At the r2SCAN meta-GGA level, a neutral Al-on-Co antisite in CoAl4 [I4/mmm] (25-atom cell, Co-rich) shows a defect formation energy of 1.58 eV. At the r²SCAN+D3(BJ) level, a neutral Se-on-Mo antisite defect in MoSe$_4$Ti [Cm] (36-atom supercell, elemental reference states) shows a defect formation energy of 2.91 eV.